DFT results

Y5Sn3 (I4/mcm), (101) surface, 10.8 Å film / SevenNet-l3i5 (machine-learned potential) / surface energy γ 0.68 J m-2
ScNi2P2 (I4/mmm), (100) surface, 3.7 Å film / HSE03 / calculated electronic band gap 0.00 eV